First-principles data

* low-density amorphous InGaZnO4 (5.24 g/cm³), Zn atom (neighbours O at 1.87, 1.91 and 1.93 Å; nearest metal Ga at 3.16 Å; 2.49 Å from the defect) at interstitial H (charge 0; as H on metal; nearest metals Zn at 1.7 Å, In at 2.2 Å, Zn at 2.5 Å, Ga at 2.8 Å and In at 3.1 Å): HSE06 on r2SCAN geometries (remark: a learned potential made the glass; the structure isn't a minimum in HSE06; this form is never the stable one in HSE06) s-projected atomic spin population (PAW sphere) -0.002 electrons, α minus β p-electron population in the atom's PAW sphere -0.002 electrons, d-orbital spin population in the atom's PAW sphere 0.002 electrons
* amorphous In-Ga-O with In:Ga = 1:1, O atom (neighbours In at 2.11 Å (which has 5 O), In at 2.21 Å (5 O), In at 2.21 Å (6 O), In at 2.34 Å (7 O); 2.97 Å from the defect) at an O vacancy holding two H (charge +1; as H2; the missing O was bonded to 1 In and 2 Ga; nearest metals Ga at 1.8 Å, In at 2.1 Å, Ga at 3.0 Å, Ga at 3.0 Å and Ga at 3.2 Å): LAK on r2SCAN geometries (remark: a learned potential made the glass; it may ionize in a larger cell; this form is never the stable one in HSE06) s-projected atomic spin population (PAW sphere) 0.009 electrons, α minus β p-electron population in the atom's PAW sphere 0.070 electrons
* amorphous In-Ga-Zn-O (In:Ga:Zn = 1:4:1), In atom (neighbours O at 2.08, 2.21, 2.25, 2.27 and 2.30 Å; nearest metal Ga at 2.76 Å; 2.13 Å from the defect) with the most spin in its sphere at an O vacancy (charge +1; the missing O was bonded to 1 In, 2 Ga and 1 Zn; nearest metals In at 2.1 Å, Ga at 2.4 Å, Zn at 2.6 Å, Ga at 2.8 Å and Zn at 3.2 Å): r2SCAN (remark: a learned potential made the glass; this form is never the stable one in HSE06) s-projected atomic spin population (PAW sphere) 0.116 electrons, α minus β p-electron population in the atom's PAW sphere 0.079 electrons, d-orbital spin population in the atom's PAW sphere 0.009 electrons
* amorphous Ga-Zn-O with Ga:Zn = 5:1, Ga atom (neighbours O at 1.81, 1.87, 1.90 and 1.92 Å; nearest metal Ga at 3.08 Å; 4.01 Å from the defect) at an O vacancy (charge +1; the missing O was bonded to 3 Ga; nearest metals Ga at 1.8 Å, Ga at 1.9 Å, Ga at 2.9 Å, Zn at 3.7 Å and Ga at 3.7 Å): HSE06 on r2SCAN geometries (remark: a learned potential made the glass; this form is never the stable one in HSE06) s-projected atomic spin population (PAW sphere) 0.011 electrons, α minus β p-electron population in the atom's PAW sphere 0.009 electrons, d-orbital spin population in the atom's PAW sphere 0.001 electrons
* amorphous In-Zn-O with In:Zn = 1:2, In atom (neighbours O at 2.09, 2.10, 2.12, 2.15 and 2.20 Å; nearest metal Zn at 2.87 Å; 2.54 Å from the defect) at interstitial H (charge 0; as H on metal; nearest metals Zn at 2.2 Å, In at 2.5 Å, In at 2.6 Å, In at 2.9 Å and Zn at 3.0 Å): r2SCAN (remark: a learned potential made the glass; the structure isn't a minimum in HSE06; this form is never the stable one in HSE06) s-projected atomic spin population (PAW sphere) -0.004 electrons, α minus β p-electron population in the atom's PAW sphere -0.004 electrons, d-orbital spin population in the atom's PAW sphere 0.002 electrons
* amorphous In-Ga-Zn-O (In:Ga:Zn = 1:2:1), O atom (neighbours Ga at 1.84 Å (which has 3 O), Zn at 2.11 Å (5 O), In at 2.17 Å (5 O), In at 2.35 Å (5 O); 2.35 Å from the defect) at an O vacancy (charge +1; the missing O was bonded to 1 In, 2 Ga and 1 Zn; nearest metals Ga at 1.9 Å, Zn at 2.0 Å, In at 2.3 Å, Ga at 2.5 Å and Ga at 3.1 Å): LAK on r2SCAN geometries (remark: a learned potential made the glass; this form is never the stable one in HSE06) s-projected atomic spin population (PAW sphere) 0.007 electrons, α minus β p-electron population in the atom's PAW sphere 0.076 electrons
* amorphous Ga-Zn-O with Ga:Zn = 2:1, Ga atom (neighbours O at 1.84, 1.85 and 1.88 Å; nearest metal Ga at 2.88 Å; 1.62 Å from the defect) with the most spin in its sphere at an O vacancy (charge +1; the missing O was bonded to 2 Ga and 1 Zn; nearest metals Ga at 1.6 Å, Zn at 2.0 Å, Ga at 2.5 Å, Zn at 2.9 Å and Ga at 3.1 Å): LAK on r2SCAN geometries (remark: a learned potential made the glass; this form is never the stable one in HSE06) s-projected atomic spin population (PAW sphere) 0.132 electrons, α minus β p-electron population in the atom's PAW sphere 0.125 electrons, d-orbital spin population in the atom's PAW sphere 0.003 electrons
* amorphous In-Ga-Zn-O (In:Ga:Zn = 1:3:2), H atom (neighbours Ga at 1.56 Å (which has 3 O), Ga at 1.95 Å (3 O); nearest O at 2.52 and 2.66 Å) at an O vacancy holding one H (charge 0; as H on metal; the missing O was bonded to 2 Ga and 1 Zn; nearest metals Ga at 1.7 Å, Zn at 1.9 Å, Ga at 1.9 Å, Ga at 2.9 Å and Zn at 3.5 Å): r2SCAN (remark: a learned potential made the glass; this form is never the stable one in HSE06) s-projected atomic spin population (PAW sphere) 0.028 electrons
* amorphous In-Ga-Zn oxide (In:Ga:Zn = 1:3:6), Zn atom (neighbours O at 1.87, 1.92 and 1.95 Å; nearest metal Zn at 2.86 Å; 2.2 Å from the defect) at an O vacancy (charge +1; the missing O was bonded to 1 Ga and 3 Zn; nearest metals Zn at 1.7 Å, Zn at 1.9 Å, Zn at 2.2 Å, Zn at 2.9 Å and Ga at 2.9 Å): r2SCAN (remark: a learned potential made the glass; this form is never the stable one in HSE06) s-projected atomic spin population (PAW sphere) 0.019 electrons, α minus β p-electron population in the atom's PAW sphere 0.033 electrons, d-orbital spin population in the atom's PAW sphere 0.016 electrons
* amorphous In-Ga-O with In:Ga = 1:2, Ga atom (neighbours O at 1.77, 1.87, 1.90 and 1.97 Å; nearest metal Ga at 2.65 Å; 4.18 Å from the defect) at an O vacancy (charge +1; the missing O was bonded to 2 In and 2 Ga; nearest metals Ga at 1.8 Å, In at 2.1 Å, In at 2.2 Å, Ga at 2.5 Å and Ga at 3.8 Å): r2SCAN (remark: a learned potential made the glass; this form is never the stable one in HSE06) s-projected atomic spin population (PAW sphere) 0.003 electrons, α minus β p-electron population in the atom's PAW sphere 0.003 electrons, d-orbital spin population in the atom's PAW sphere 0.001 electrons
* amorphous Ga-Zn-O with Ga:Zn = 1:5, Zn atom (neighbours O at 1.93, 1.94 and 2.04 Å; nearest metal Zn at 2.71 Å; 1.97 Å from the defect) at an O vacancy (charge +1; the missing O was bonded to 4 Zn; nearest metals Zn at 1.8 Å, Zn at 2.0 Å, Zn at 2.2 Å, Zn at 2.7 Å and Zn at 3.6 Å): HSE06 on r2SCAN geometries (remark: a learned potential made the glass; this form is never the stable one in HSE06) s-projected atomic spin population (PAW sphere) 0.045 electrons, α minus β p-electron population in the atom's PAW sphere 0.051 electrons, d-orbital spin population in the atom's PAW sphere 0.008 electrons
* amorphous In-Ga-Zn oxide (In:Ga:Zn = 1:1:2), In atom (neighbours O at 2.12, 2.13, 2.15 and 2.28 Å; nearest metal Zn at 3.02 Å; 3.48 Å from the defect) with the most spin in its sphere at an O vacancy holding one H (charge 0; as H on metal; the missing O was bonded to 1 In, 1 Ga and 2 Zn; nearest metals Zn at 1.9 Å, Ga at 2.0 Å, In at 2.1 Å, Zn at 2.3 Å and Zn at 3.4 Å): HSE06 on r2SCAN geometries (remark: a learned potential made the glass; it may ionize in a larger cell; this form is never the stable one in HSE06) s-projected atomic spin population (PAW sphere) 0.092 electrons, α minus β p-electron population in the atom's PAW sphere 0.049 electrons, d-orbital spin population in the atom's PAW sphere 0.011 electrons
* amorphous In-Zn oxide (In:Zn = 1:3), In atom (neighbours O at 2.10, 2.16, 2.20, 2.21, 2.35 and 2.52 Å; nearest metal Zn at 3.12 Å; 4.36 Å from the defect) at an O vacancy (charge +1; the missing O was bonded to 1 In and 3 Zn; nearest metals Zn at 1.9 Å, Zn at 2.0 Å, Zn at 2.4 Å, In at 2.6 Å and Zn at 3.1 Å): LAK on r2SCAN geometries (remark: a learned potential made the glass; it may ionize in a larger cell; this form is never the stable one in HSE06) s-projected atomic spin population (PAW sphere) 0.003 electrons, α minus β p-electron population in the atom's PAW sphere 0.000 electrons, d-orbital spin population in the atom's PAW sphere 0.000 electrons
* amorphous In-Ga-Zn-O (In:Ga:Zn = 3:1:2), In atom (neighbours O at 2.14, 2.15, 2.23, 2.27, 2.28 and 2.29 Å; nearest metal In at 3.16 Å; 4.65 Å from the defect) at interstitial H (charge 0; as H on metal; nearest metals In at 2.4 Å, Zn at 2.7 Å, Zn at 2.8 Å, Zn at 3.0 Å and In at 3.1 Å): HSE06 on r2SCAN geometries (remark: a learned potential made the glass; the structure isn't a minimum in HSE06; this form is never the stable one in HSE06) s-projected atomic spin population (PAW sphere) 0.001 electrons, α minus β p-electron population in the atom's PAW sphere 0.002 electrons, d-orbital spin population in the atom's PAW sphere 0.001 electrons
* amorphous In-Ga-Zn-O (In:Ga:Zn = 2:1:2), H atom (neighbours Ga at 1.75 Å (which has 4 O), Ga at 1.87 Å (4 O); nearest O at 2.56 and 2.60 Å) at an O vacancy holding one H (charge 0; as H on metal; the missing O was bonded to 2 In and 1 Ga; nearest metals Ga at 1.6 Å, In at 1.8 Å, In at 3.2 Å, Ga at 3.2 Å and Zn at 3.5 Å): LAK on r2SCAN geometries (remark: a learned potential made the glass; this form is never the stable one in HSE06) s-projected atomic spin population (PAW sphere) 0.027 electrons
* amorphous In-Ga oxide (In:Ga = 2:1), H atom (neighbours Ga at 1.83 Å (which has 4 O), In at 2.03 Å (4 O), In at 2.43 Å (5 O); nearest O at 2.47 and 2.56 Å) at an O vacancy holding one H (charge 0; as H on metal; the missing O was bonded to 2 In and 1 Ga; nearest metals Ga at 1.9 Å, In at 2.2 Å, In at 2.3 Å, In at 3.4 Å and In at 3.5 Å): HSE06 on r2SCAN geometries (remark: a learned potential made the glass; this form is never the stable one in HSE06) s-projected atomic spin population (PAW sphere) 0.005 electrons
* amorphous In-Ga-O with In:Ga = 1:5, O atom (neighbours Ga at 1.83 Å (which has 4 O), Ga at 1.88 Å (4 O), In at 2.09 Å (4 O); 2.98 Å from the defect) at an O vacancy (charge +1; the missing O was bonded to 1 In and 2 Ga; nearest metals Ga at 1.8 Å, In at 2.0 Å, Ga at 2.5 Å, Ga at 3.4 Å and Ga at 3.5 Å): LAK on r2SCAN geometries (remark: a learned potential made the glass) s-projected atomic spin population (PAW sphere) 0.008 electrons, α minus β p-electron population in the atom's PAW sphere 0.056 electrons
* amorphous In-Ga-Zn-O (In:Ga:Zn = 4:1:1), O atom (neighbours In at 2.12 Å (which has 5 O), In at 2.20 Å (5 O), In at 2.20 Å (6 O), In at 2.22 Å (6 O); 3.11 Å from the defect) at an O vacancy (charge +1; the missing O was bonded to 4 In; nearest metals In at 2.2 Å, In at 2.3 Å, In at 2.5 Å, In at 2.7 Å and Ga at 3.3 Å): LAK on r2SCAN geometries (remark: a learned potential made the glass; it may ionize in a larger cell; this form is never the stable one in HSE06) s-projected atomic spin population (PAW sphere) 0.008 electrons, α minus β p-electron population in the atom's PAW sphere 0.052 electrons
* amorphous In-Ga-Zn oxide (In:Ga:Zn = 10:1:1), In atom (neighbours O at 2.17, 2.18, 2.18, 2.23, 2.25 and 2.27 Å; nearest metal In at 3.08 Å; 4.69 Å from the defect) at an O vacancy (charge +1; the missing O was bonded to 3 In; nearest metals In at 2.0 Å, In at 2.2 Å, In at 2.3 Å, In at 3.1 Å and In at 3.6 Å): LAK on r2SCAN geometries (remark: a learned potential made the glass; it may ionize in a larger cell; this form is never the stable one in HSE06) s-projected atomic spin population (PAW sphere) 0.004 electrons, α minus β p-electron population in the atom's PAW sphere 0.001 electrons, d-orbital spin population in the atom's PAW sphere 0.000 electrons
* amorphous In-Ga-Zn-O (In:Ga:Zn = 2:3:1), Zn atom (neighbours O at 1.90, 1.99, 2.00 and 2.11 Å; nearest metal Ga at 2.82 Å; 5.11 Å from the defect) at an O vacancy (charge +1; the missing O was bonded to 1 In, 1 Ga and 1 Zn; nearest metals In at 1.9 Å, Zn at 2.3 Å, Ga at 2.6 Å, In at 3.0 Å and In at 3.2 Å): HSE06 on r2SCAN geometries (remark: a learned potential made the glass; this form is never the stable one in HSE06) s-projected atomic spin population (PAW sphere) 0.002 electrons, α minus β p-electron population in the atom's PAW sphere 0.001 electrons, d-orbital spin population in the atom's PAW sphere 0.001 electrons
* amorphous form of Ga2O3, Ga atom (neighbours O at 1.84, 1.88, 1.92 and 1.99 Å; nearest metal Ga at 2.72 Å; 1.82 Å from the defect) at an O vacancy holding one H (charge 0; as H on metal; the missing O was bonded to 3 Ga; nearest metals Ga at 1.8 Å, Ga at 1.8 Å, Ga at 2.5 Å, Ga at 3.1 Å and Ga at 3.4 Å): LAK on r2SCAN geometries (remark: a learned potential made the glass; this form is never the stable one in HSE06) s-projected atomic spin population (PAW sphere) 0.017 electrons, α minus β p-electron population in the atom's PAW sphere 0.023 electrons, d-orbital spin population in the atom's PAW sphere 0.011 electrons
* amorphous In-Ga-Zn-O (In:Ga:Zn = 1:1:4), Zn atom (neighbours O at 1.97, 2.01, 2.03 and 2.12 Å; nearest metal Zn at 2.90 Å; 2.29 Å from the defect) at an O vacancy (charge +1; the missing O was bonded to 2 In and 2 Zn; nearest metals In at 1.7 Å, Zn at 2.0 Å, Zn at 2.3 Å, Ga at 3.0 Å and In at 3.1 Å): LAK on r2SCAN geometries (remark: a learned potential made the glass; this form is never the stable one in HSE06) s-projected atomic spin population (PAW sphere) 0.007 electrons, α minus β p-electron population in the atom's PAW sphere 0.007 electrons, d-orbital spin population in the atom's PAW sphere 0.009 electrons
* amorphous In-Ga-Zn-O (In:Ga:Zn = 2:1:1), Zn atom (neighbours O at 1.92, 1.94 and 2.04 Å; nearest metal Ga at 2.62 Å; 4.61 Å from the defect) at an O vacancy holding one H (charge 0; as H on metal; the missing O was bonded to 3 In and 1 Ga; nearest metals In at 1.8 Å, In at 2.4 Å, Ga at 2.5 Å, In at 3.5 Å and In at 3.6 Å): LAK on r2SCAN geometries (remark: a learned potential made the glass; this form is never the stable one in HSE06) s-projected atomic spin population (PAW sphere) 0.062 electrons, α minus β p-electron population in the atom's PAW sphere 0.072 electrons, d-orbital spin population in the atom's PAW sphere 0.008 electrons
* amorphous Ga-Zn-O with Ga:Zn = 1:2, Zn atom (neighbours O at 1.94, 1.95, 1.97 and 1.99 Å; nearest metal Ga at 2.83 Å; 2.58 Å from the defect) at interstitial H (charge 0; as H on metal; nearest metals Zn at 1.8 Å, Zn at 1.8 Å, Zn at 2.0 Å, Zn at 2.6 Å and Ga at 2.8 Å): r2SCAN (remark: a learned potential made the glass; the structure isn't a minimum in HSE06; this form is never the stable one in HSE06) s-projected atomic spin population (PAW sphere) -0.002 electrons, α minus β p-electron population in the atom's PAW sphere -0.002 electrons, d-orbital spin population in the atom's PAW sphere 0.002 electrons